Simulation summary

* U(BH4)4 (space group Cmcm): r2SCAN+rVV10 formation enthalpy -0.18 eV/atom
* monoclinic Ba2SiP2 (space group P21/c): r2SCAN+rVV10 formation enthalpy -1.12 eV/atom
* rhombohedral CsCeS2 (space group R-3m): r2SCAN+rVV10 formation enthalpy -2.13 eV/atom
* α-Mg2V2O7: r2SCAN meta-GGA formation enthalpy -2.78 eV/atom [observed: Mg2V2O7 (phase not stated): formation enthalpy -2834.5 kJ/mol (298 K)]
* Na3NpO4(OH)2 (space group Fdd2): r2SCAN meta-GGA formation enthalpy -2.06 eV/atom
* ZrTiN (space group Pmmn): r2SCAN meta-GGA formation enthalpy -1.35 eV/atom
* orthorhombic LaGdO3 (space group Pnma): r2SCAN meta-GGA formation enthalpy -3.67 eV/atom
* MgCd2Se2S (space group Cmc21): r2SCAN+rVV10 formation enthalpy -1.01 eV/atom
* Ga3AlO6 (space group P-1): r2SCAN meta-GGA formation enthalpy -2.39 eV/atom
* CsK2Sc(PO4)2 (space group P-3m1): r2SCAN meta-GGA formation enthalpy -2.79 eV/atom
* tetragonal Ba3Sc2F12 (space group P4/mbm): r2SCAN meta-GGA formation enthalpy -4.28 eV/atom
* tetragonal AgIn5Se8 (space group P-42m): r2SCAN+rVV10 formation enthalpy -0.62 eV/atom
* trigonal AlSiSe3 (space group P-31m): r2SCAN+rVV10 formation enthalpy -0.72 eV/atom
* monoclinic RuPSe (space group P21/c): r2SCAN meta-GGA formation enthalpy -0.54 eV/atom